{"formula": "α-cristobalite SiO2(101) with 4.9 single silanols per nm²", "case": "C atom (in C2H6NSi; bonded to 2 H, N and Si) of the adsorbed product of the step O-SiH(NMe2)2* → O-SiH(NMeCH2)* + HNMe2 (earlier: SiH(NMe2)3 binds at O-H and loses NMe2 as HNMe2), coverage 0.61 per nm²", "xc": "HSE06 ΔSCF on r2SCAN+rVV10 geometries", "remark": "its lab check passed, but had no case like this; the product may have lower forms", "carbon 1s ionisation energy referred to the adsorbate-free surface's vacuum level after calibration against a single measured line [eV]": 290.75}
{"formula": "SiH2N(C(CH3)(NCH3))(CH3)* + H* formation from SiH3N(C(CH3)(NCH3))(CH3)* on (100)-oriented, nickel-terminated δ-Ni2Si (axes chosen so that b < a < c)", "xc": "harmonic transition-state theory on optB88-vdW//rev-vdW-DF2", "remark": "the same calculation in rev-vdW-DF2 missed its lab check on barriers; it probably has a faster way to split", "log10 k_fwd (s⁻¹) at 200 °C": 13.0, "log10 k_fwd (s⁻¹) at 300 °C": 13.1, "log10 k_fwd (s⁻¹) at 400 °C": 13.1, "lg(k_rev/s⁻¹) at 300 °C, site-normalised, unit coverages": 11.9, "base-10 logarithm of the reactive sticking coefficient at 300 °C": 0.0}
{"formula": "Si", "case": "nickel–aluminum complex (Ni_{i}–Al_{Si}), ground-state configuration in each charge state", "xc": "HSE06", "(0/-) defect level above the top of the valence band [eV]": 0.71, "pressure coefficient of the (0/-1) charge transition level with respect to the valence band edge [meV/GPa]": -15, "pressure derivative of the (0/-1) level depth below the conduction-band minimum [meV/GPa]": -2}
{"formula": "amorphous In-Zn mixed oxide with a molar In-to-Zn ratio of 1:2", "case": "O atom (bonded to 3 In and 1 Zn; 3.22 Å from the defect) at an O vacancy (charge 0; the missing O was bonded to 3 In and 1 Zn; nearest metals In at 1.2 Å, Zn at 2.1 Å, In at 2.3 Å, In at 3.1 Å and In at 3.2 Å)", "xc": "LAK on r2SCAN geometries", "remark": "such values missed their lab check; a learned potential made the glass; the structure isn't a minimum in HSE06; the sign means little, as η is near 1", "¹⁷O quadrupolar coupling constant C_Q [MHz]": -1.29}
{"formula": "gas-phase reaction PtMe2(PMe3)2 → PtMe2(PMe3) + PMe3", "xc": "r2SCAN-D4//PBE0-D3(BJ)", "remark": "not checked against measurements", "bond dissociation enthalpy, ΔH_298 [kJ/mol]": 186.1}
{"formula": "amorphous multicomponent oxide with In, Ga and Zn cations in a mole ratio of 5:1:6", "case": "O atom (bonded to 3 In; 3.08 Å from the defect) at an O vacancy (charge +2; the missing O was bonded to 2 In and 2 Zn; nearest metals In at 2.5 Å, Zn at 2.6 Å, Zn at 2.6 Å, Zn at 2.6 Å and In at 2.7 Å)", "xc": "r²SCAN", "remark": "such values missed their lab check; a learned potential made the glass; the sign means little, as η is near 1", "¹⁷O quadrupolar coupling constant C_Q [MHz]": -3.34, "electric field gradient asymmetry parameter": 0.95}
{"formula": "zinc-blende BN", "case": "zirconium at the boron position, defects of charge +1 at 1 × 10²⁰ cm⁻³, no scattering by free electrons or holes", "xc": "PBEsol (partly with r2SCAN force constants) + T-matrix and Boltzmann transport", "remark": "the same calculation in r2SCAN missed its lab check on dopants that give free carriers; the defect's scattering is probably a little low; from a small supercell, whose images affect the defect strongly", "lattice thermal conductivity κL at 300 K including only the force-constant perturbation of the defect [W/(m·K)]": 309}
{"formula": "bare Ru(0001)", "case": "surface Ru atom (bonded to 9 Ru, and to C of the adsorbate; level with the adsorbate-free surface's top heavy atom) beside intact adsorbed (benzene)(1,3-cyclohexadiene)ruthenium, coverage 0.99 per nm²", "xc": "r2SCAN ΔSCF on r2SCAN+rVV10 geometries", "remark": "its lab check passed, but had no case like this; partly dissociated, with a bond stretched by over 18%; at best metastable, as a reacted form is lower", "binding energy of the Ru 3d5/2 photoemission line (zero at the Fermi level, calibrated using one measured line) [eV]": 279.67, "Ru 3d5/2 relative binding energy (substrate line set to zero) [eV]": -0.32, "initial-state contribution to the Ru 3d5/2 core-level shift relative to the substrate peak [eV]": -0.28, "relaxation contribution to the Ru 3d5/2 chemical shift with respect to the substrate peak [eV]": -0.04}
{"formula": "reaction Ir(acac)* → Ir* + acac* on Ir(211)", "case": "acac: acetylacetonate", "xc": "r2SCAN+rVV10//rev-vdW-DF2", "remark": "the same calculation in rev-vdW-DF2 missed its lab check; the saddle is mainly another motion than the bond's breaking", "ETS − EIS, with the adsorbed reactant as initial state [eV]": 0.69}
{"formula": "transition structure for forming Al(CH3)2 and CH4 from AlH(CH3)2 and CH3 by gas-phase abstraction", "case": "along the doublet reaction coordinate", "xc": "ωB97X-D3(BJ)", "distance between the Al and H atoms of the bond being broken [Å]": 1.65, "Mayer bond index of the breaking Al···H bond": 0.66, "d(C–H) of the forming bond [Å]": 1.51, "MBO(C···H) for the bond being formed": 0.33}
{"formula": "gaseous GeH2(CO)", "case": "name: carbonyldihydridogermanium", "xc": "binary-encounter-Bethe (BEB) theory on Hartree-Fock orbitals with an ωB97M-V threshold", "remark": "not checked against measurements", "ionization rate constant Kiz for Maxwellian electrons at Te = 2 eV [m³/s]": 3.9e-16, "ionization rate constant Kiz for Maxwellian electrons at Te = 3 eV [m³/s]": 2.5e-15, "ionization rate constant Kiz for Maxwellian electrons at Te = 5 eV [m³/s]": 1.3e-14, "ionization rate constant Kiz for Maxwellian electrons at Te = 10 eV [m³/s]": 5.8e-14}
{"formula": "O vacancy close to the interface between Al2O3 and 4H-SiC(0001)", "case": "2.9 Å into the amorphous Al2O3 from interface 1, the Si face, (0001), of 4H-SiC against Al2O3, at a site bonded to 3 Al, Fermi level at the VBM of 4H-SiC, against O2 molecules", "xc": "HSE06", "remark": "one site in one model; not checked against measurements", "formation energy for a defect charge of +1 [eV]": 5.22, "formation energy for a defect charge of 0 [eV]": 6.12}
{"formula": "amorphous HfO2 with 6.7 OH/nm²", "case": "(cyclopentadienyl)tris(dimethylamido)hafnium adsorbed on a full inhibitor layer of acetylacetone (enol) (bound by Hacac + OH* → C5H7O2* + H2O; 3.3 per nm²), cell footprint 1.19 nm²", "xc": "rev-vdW-DF2//r2SCAN+rVV10", "remark": "not checked against measurements; one patch of a glass that a learned potential made", "molecular ΔE_ads (negative for binding) [eV]": -0.61}
{"formula": "nickel silicide NiSi2", "sg": "Fm-3m", "case": "suspended (111)-oriented film, 0.93 nm in thickness,, 9 atomic layers thick, Si surface and Ni subsurface layers on each side, 0.78 Å apart before relaxation", "xc": "r²SCAN", "geometry-optimised interlayer separation (layers 1 and 2 from the top) [Å]": 0.707, "geometry-optimised interlayer separation (layers 2 and 3 from the top) [Å]": 0.703, "geometry-optimised interlayer separation (layers 3 and 4 from the top) [Å]": 1.584}
{"formula": "F substituting for one Rh atom at a depth of 4.3 Å in Al/Rh-terminated RhAl(110)", "xc": "BEEF-vdW on rescaled rev-vdW-DF2 geometries", "remark": "the same calculation in rev-vdW-DF2 missed its lab check on pure metals", "energy to replace one rhodium atom with fluorine, referred to gaseous HF less half a molecule of H2 and to solid rhodium [eV]": 3.23}
{"formula": "monoclinic (P21/c) ZrO2 with Zn on 3.12% of the cation sites and W on 3.12% of the cation sites", "case": "stress-free, one quasi-random Zr30ZnWO64 cell", "xc": "HSE06", "mean static dielectric constant at fixed strain": 20.1, "lowest eigenvalue of the clamped static dielectric tensor": 16.8, "intermediate principal static dielectric constant at constant strain": 20.9, "largest principal static dielectric constant at fixed strain": 22.7}
{"formula": "perovskite polymorph of SrHfO3", "case": "(001)-oriented film under +2% biaxial strain, Pnma phase, pseudocubic axes with a ≤ b, single domain, constant strain, T = 0 K", "xc": "r2SCAN+rVV10 with PBEsol's Born charges and ε∞", "remark": "not checked against measurements", "orientationally averaged static dielectric constant": 34.2, "static relative permittivity along the film normal": 25.7, "εs along a": 38.4, "static permittivity εb": 38.4, "static dielectric constant along c": 25.7}
{"formula": "loss of CH2I from CF3CH2I to give CF3 in the gas phase", "case": "parent molecule: 1,1,1-trifluoro-2-iodoethane", "xc": "PBE0-D3(BJ)//ωB97X-D3(BJ)", "remark": "not checked against measurements", "ΔE_diss(0 K) [eV]": 3.92}
{"formula": "the reaction SiH4* → SiH3* + H* on Mo(110) precovered with 10.7 F per nm²", "case": "1.12 nm² cell", "xc": "r2SCAN+rVV10//rev-vdW-DF2", "remark": "the same calculation in rev-vdW-DF2 missed its lab check on clean surfaces' barriers; the layer has a lower arrangement that the search missed; the layer rearranges into a higher form than its reference, and a lower one may exist; the clean surface's value is doubtful; the top lies below the separated reactants or products", "ΔETS relative to the clean surface (gas-phase reference for both) [eV]": 1.11}
{"formula": "amorphous In-Ga mixed oxide with a molar In-to-Ga ratio of 1:5", "case": "In atom (bonded to 5 O; 3.77 Å from the defect) at an O vacancy holding one H (charge +1; as H on metal; the missing O was bonded to 1 In and 3 Ga; nearest metals Ga at 2.0 Å, In at 2.3 Å, Ga at 2.4 Å, Ga at 2.9 Å and In at 3.6 Å)", "xc": "r²SCAN", "remark": "not checked against measurements; a learned potential made the glass; without the cell's charged background, about 0.2 eV higher per unit of positive charge; with the core hole its sign may differ", "initial-state In 1s binding energy relative to the average for indium in the defect-free film [eV]": -0.33, "defect-induced initial-state shift in the In 1s binding energy of the same atom [eV]": -0.06}
{"formula": "pristine Cu(111)", "case": "reaction [C4H10N]* + Ru(EtCp)2 → EtCp* + [C4H10N]Ru(EtCp) (Ru(EtCp)2 = bis(ethylcyclopentadienyl)ruthenium) at a full inhibitor layer of butylamine (bound by BuNH2 → C4H10N* + ½ H2; 6.1 per nm²), less one molecule per cell,, cell footprint 1.48 nm², gas pressure set to 10 Pa", "xc": "transition-state theory on optB88-vdW//r2SCAN+rVV10", "remark": "not checked against measurements; a higher saddle may lie on the way; an inhibitor lifts off the surface, over an unknown barrier; from a constrained structure, not a true saddle; includes a rearrangement of the surface; the reference layer relaxed to a lower form; the top may be a constrained point on the way into the layer; with estimated vibrations", "log10 k_fwd (k_fwd in s⁻¹, adsorbed reactant) at 250 °C": -10.5}
{"formula": "an isolated pair of neutral Ca and Cd atoms", "case": "lowest electronic state found, head-on collision, by centre-of-mass energy", "xc": "scalar-relativistic PBE0", "remark": "not checked against measurements", "closest-approach distance at 1 eV [Å]": 2.591, "closest-approach distance at 3 eV [Å]": 2.197, "closest-approach distance at 10 eV [Å]": 1.757, "closest-approach distance at 30 eV [Å]": 1.410, "closest-approach distance at 100 eV [Å]": 1.083, "closest-approach distance at 300 eV [Å]": 0.825}
{"formula": "dissociation of adsorbed SiF2I2 into SiFI2* and F* on Si-terminated CoSi2(111)", "xc": "rev-vdW-DF2", "remark": "this method missed its lab check; the path may rise further; only an estimate, as no saddle converged", "ETS − EIS, with the adsorbed reactant as initial state [eV]": 0.98, "ETS − E(gas-phase reactant) [eV]": 0.51}
{"formula": "gas-phase dissociative ionization e⁻ + Mo(O)Et → MoEt + O⁺ + 2 e⁻", "xc": "B2GP-PLYP-D3(BJ)//ωB97X-D3(BJ)", "remark": "not checked against measurements", "Eth (thermochemical, 0 K) [eV]": 19.92}
{"formula": "a bilayer of MoSSe (S-Mo-Se from the bottom) on MoSSe (Se-Mo-S from the bottom) in AbA BaB stacking", "case": "sites lettered from the bottom, anions in capitals", "xc": "r2SCAN+rVV10", "remark": "not checked against measurements", "van der Waals gap (distance between facing atomic planes) [Å]": 3.108, "rigid-layer shear mode frequency [1/cm]": 18.0, "layer-breathing mode (LBM) frequency for rigid layers [1/cm]": 33.6}
{"formula": "bare (111) slab of bixbyite-phase Y2O3", "case": "C atom (in C2H3O2; bonded to 3 H and C) of reacted acetic acid (split into C2H3O2 (on Y) and H (on O)), adsorbate coverage of 0.52 per nm²", "xc": "r2SCAN ΔSCF on r2SCAN+rVV10 geometries", "remark": "not checked against measurements; other products may be lower", "ΔEB(C 1s) relative to C coordinated by 3 H and one C in AcOH gas [eV]": -1.05, "initial-state C 1s binding energy shift with respect to C bound to 3 H and another C in gaseous AcOH [eV]": 0.03, "C 1s final-state shift vs. C with 3 H and one C as nearest neighbors in AcOH vapor [eV]": -1.08}
{"formula": "OSG (SiCOH) with a Si-CH2-Si to Si-O-Si ratio of 1:3 (Si32C16O48H32 cell)", "case": "reaction Si-O + H2O → Si-OH + H-O of one molecule with one Si-O bond, activated complex for one scissile bond (1.63 Å, chosen for a low TS), attacked Si center bound to 4 O, leaving-group O to 2 Si at 134° to the scissile bond", "xc": "r2SCAN+rVV10", "remark": "the glass is a bond-switching model", "imaginary-mode wavenumber with the rest of the host held rigid [1/cm]": 876, "Si–O distance (attacked atom to leaving atom) [Å]": 1.91, "d(Si–O) between the attacked atom and the O from the molecule [Å]": 1.78, "interatomic distance between the reacting molecule's O and the migrating H [Å]": 1.16, "internuclear distance r from the migrating H to the leaving-group O [Å]": 1.24}
{"formula": "aqueous cleavage of the Si-Cl bond of Si(OSiH3)3-Cl (a cluster model of SiO2 with leftover Cl) by water", "case": "microsolvated by 3 additional waters, in pure water, direct adduct-free channel", "xc": "LC-ωPBE-D3(BJ)/SMD//B3LYP-D4", "remark": "this method missed its lab check; the change with temperature is unreliable", "log10(k_Eyring/s⁻¹) per bond at 80 °C in pure water": 4.0, "log10(k_Eyring/s⁻¹) per bond at 160 °C in pure water": 4.2}
{"formula": "isolated neutral H–O atom pair", "case": "lowest-energy electronic state found", "xc": "scalar-relativistic r2SCAN", "HOMO energy at 0.6 Å [eV]": -8.33, "HOMO energy at 0.7 Å [eV]": -8.15, "HOMO energy at 0.8 Å [eV]": -7.98}
{"formula": "wurtzite AlN doped with 16.7% In on the cation sites", "case": "no applied stress, one quasirandom Al40In8N48 supercell, lowest-energy route found for polarity inversion of 48 f.u., path unconstrained", "xc": "HSE06 on r2SCAN+rVV10 geometries", "calculated bandgap (at the transition state) [eV]": 3.91}
{"formula": "reaction CH3* → CH2* + H* on Al-terminated RuAl(100) precovered with 5.6 CH3 per nm²", "case": "1.07 nm² of surface per periodic cell", "xc": "RPBE//rev-vdW-DF2", "reverse reaction barrier with respect to separately adsorbed products [eV]": 0.97, "ΔETS relative to the clean surface (gas-phase reference for both) [eV]": 0.39}
{"formula": "titanium aluminum carbide Ti5Al2C3", "sg": "R-3m", "case": "r2SCAN-optimized geometry", "xc": "PBEsol + Boltzmann transport with a constant mean free path", "remark": "the same calculation in r2SCAN missed its lab check; so anisotropic that a polycrystal's value can lie far from the mean", "ordinary low-field Hall coefficient RH for B ∥ a at 295 K (negative for electrons) [×10⁻¹⁰ m³/C]": -3.22, "weak-field ordinary Hall constant at 295 K for a c-axis field (positive if hole-like) [×10⁻¹⁰ m³/C]": 3.55, "ordinary Hall coefficient R0 in the weak-field limit at 295 K, averaged over directions (negative for electron-like carriers) [×10⁻¹⁰ m³/C]": -0.962}